DFT results

At the MGGAC level, orthorhombic TaMoS₄ (space group Amm2) shows a D(E) averaged from about 0.4 eV below to about 0.4 eV above E_F of 0.336 states/eV per atom.

According to HSE06, Mn incorporated on the Nb sublattice (Mn_{Nb}) in hexagonal Nb₃Te₄ (space group P6₃/m) (sublattice concentration 1/18) has a D(E) averaged from about 0.4 eV below to about 0.4 eV above E_F of 0.255 states/eV per atom, an electron spin polarization in an energy window around E_F of -15.78 %, a total spin moment per cell of 3.989 Bohr magnetons and a highest spin magnetic moment among all atomic sites of 4.368 Bohr magnetons.

At the r²SCAN level, neutral antisite Ti on the In sublattice (Ti_{In}) in trigonal HfTiInN (space group P3̄m1) (32 atoms per supercell) shows a D(E) averaged from about 0.4 eV below to about 0.4 eV above E_F of 0.500 states/eV per atom.

According to PBEsol, PtPd3Ag2 (space group P21/m) has a D(E) averaged from about 0.4 eV below to about 0.4 eV above E_F of 0.993 states/eV per atom, a G_VRH of 59.51 GPa, a Young's modulus E in the Hill approximation of 161.2 GPa, a ν (Hill average) of 0.354, a polycrystalline longitudinal sound velocity of 4.461 km/s and an isotropic aggregate V_S of 2.118 km/s.